DFT results

r2SCAN gives Ba3BiO (space group P63/mmc) a bulk modulus of 31 GPa.

r2SCAN predicts that hexagonal Hf6NiAl2 (space group P-62m) has a formation energy of -0.37 eV per atom.